First-principles data

Crystal, Case, Method, Result
zinc blende GaAs, "substitutional Si impurity at the Ga site (SiGa), charge +1", HSE, distance from Si to As (the 4 nearest As) 2.40 Å; stretching force constant between Si and As (the 4 nearest As) 6.6 eV/Å²
zinc blende InAs, "Si interstitial (Si(i)), charge +2", HSE, distance from Si to As (the 4 nearest As) 2.59 Å; stretching force constant between Si and As (the 4 nearest As) 1.7 eV/Å²; distance from Si to In (the 6 nearest In) 3.20 Å; stretching force constant between Si and In (the 6 nearest In) 1.9 eV/Å²